F-43m phase of SiGe with V-for-Si substitution at 6.25% of the Si positions (doping level 1.5×10²¹ cm⁻³), alloy with chemical order, periodic uncharged dopants, r2SCAN-optimized lattice of the undoped material, site-symmetry group -43m; r2SCAN (remark: not checked against measurements); average distance from V to its nearest neighbors: 2.471 angstrom; off-site displacement of the vanadium atom: 0.00 angstrom; total spin moment per impurity: 2.45 μB; avg. NN bond length of the replaced host atom (undoped): 2.402 angstrom